Computed values

clean Mo(110) vs. amorphous InGaZnO<sub>4</sub> with 6.9 OH/nm², initial uptake of MoF6 with no inhibitor, at 10 Pa precursor by transition-state theory on optB88-vdW//r²SCAN+rVV10 (no better than guessing on published processes) (remark: r2SCAN+rVV10 missed its lab check on sticking probabilities; first steps on ideal surfaces, not a film's selectivity; one patch of a glass that a learned potential made; the slab has a lower form; this approach missed its lab check on selectivity; uptake on Mo(110) may be too high) → log10(R_Mo(110)/R_InGaZnO<sub>4</sub>) for uptake at 250 °C 0.0, log10(R_Mo(110)/R_InGaZnO<sub>4</sub>) for uptake at 400 °C 0.0, log10(R_Mo(110)/R_InGaZnO<sub>4</sub>) for uptake at 550 °C 0.0